Calculations on hexagonal close-packed Pd with LAK yield a density of states N(E) averaged over approximately E_F ± 0.4 eV of 1.798 states/eV per atom.